DFT results

| Crystal | Symmetry | Theory | Total magnetic moment per atom [μ_B/atom] |
|---|---|---|---|
| HfFeO3 | Cmcm | r2SCAN | 0.0 |